Sr<sub>2</sub>Ni(SeO<sub>3</sub>)<sub>2</sub>Cl<sub>2</sub> [No. 14] was studied in r²SCAN+U, where its constant-volume specific heat capacity at 298 K equals 0.475 J g⁻¹ K⁻¹. Within r²SCAN, Y<sub>3</sub>IrO<sub>7</sub> [No. 63] is found to have a calculated min. direct gap of 0.52 eV and a calculated E<sub>g</sub>^SOC of 0.43 eV.